Simulation summary

## a-GeSe2, one Ne atom, guest stationary in the most stable position of one cell, its centre 3.33 Å from the nearest atom of the empty glass, nearest guest–host pair Ne–Se at 3.34 Å
r2SCAN+rVV10 results
remark: a learned potential made the glass
atoms-in-molecules (AIM) charge on neon: -0.04 e
largest atomic displacement u_max (glass atoms only): 0.04 Å
glass strain energy: 0.00 eV